DFT (PBEsol) run on HgCd3ZnTe5 (space group R3m) (remark: doubtful: the gap is so narrow that the bands may be inverted) finished: hole mass (harmonic mean over directions) = 0.068 m_e
HSE06 hybrid DFT run on RbCsMgBrCl3 (space group I4mm), +2% biaxial strain in the (001) plane (remark: without LO-TO splitting) finished: highest zone-center phonon = 277 cm-1